Computed values

Task: estimate the optB88-vdW result for a nanosheet of HfZrS4 (space group No. 12) (number of layers: 3).
Answer: ionization energy 6.74 eV

Task: estimate the AM05 result for the (110) facet of sodium carbide (NaC) (space group No. 142) (thickness t = 4.7 Å).
Answer: ionization energy 4.34 eV

Q: What does RPBE+D3 give for a nanosheet of Ge2SiP3 (space group No. 8) (number of layers: 2)?
A: The ionization energy is 4.94 eV.

Task: estimate the PW91 result for 3R-copper indium oxide(11-20) (thickness t = 10.1 Å).
Answer: ionization energy 4.68 eV

Q: What does r2SCAN+D3(BJ) give for the (11-20) surface of In3NAs2 (space group P3m1) (8.1 Å film)?
A: The ionization energy is 5.23 eV.

Q: What does GGA-PBEsol give for the (100) surface of tetragonal WO3 (space group P4/ncc) (10.5 Å film)?
A: The ionization energy is 8.60 eV.

Task: estimate the GGA-PBEsol result for a phosphorus atom occupying a sulfur lattice site (P(S)) in a sheet of tin disulfide (SnS2) (site fraction 1/24) (remark: doubtful).
Answer: ionization energy 6.44 eV

Task: estimate the HSE06@PBE result for a nanosheet of boron nitride (BN) (space group No. 187) (number of layers: 3).
Answer: ionization energy 6.59 eV

Q: What does PBEsol+D3(BJ) give for the (11-20) surface of MgCd3ZnTe5 (space group R3m) (9.0 Å film)?
A: The ionization energy is 5.36 eV.

Task: estimate the PBE+D3(BJ) result for a sheet of SnZnSe2 (space group R3m) (1 layer) (remark: doubtful).
Answer: ionization energy 5.29 eV

Q: What does PBE+D3(BJ) give for a nanosheet of WMoTe4 (space group No. 8) (number of layers: 2) (remark: doubtful)?
A: The ionization energy is 4.69 eV.

Q: What does GGA-PBE give for gamma-copper(I) chloride(110) (thickness t = 17.3 Å) (remark: doubtful: the cells may differ in a second way, such as a distortion that only some of them made, so their differences needn't come from the stated change)?
A: The ionization energy is 5.38 eV.

Q: What does GGA-PBEsol give for chalcopyrite silver indium selenide(110) (thickness t = 8.6 Å)?
A: The ionization energy is 5.61 eV.

Task: estimate the GGA-PBE result for InGaN2(110) (space group No. 122) (thickness t = 5.1 Å).
Answer: ionization energy 5.17 eV

Task: estimate the HSE06@PBE result for MgZn3O4(11-20) (space group No. 156) (thickness t = 6.5 Å).
Answer: ionization energy 7.40 eV

Q: What does GGA-PBE give for tetragonal lanthanum oxychloride(100) (thickness t = 10.3 Å)?
A: The ionization energy is 5.62 eV.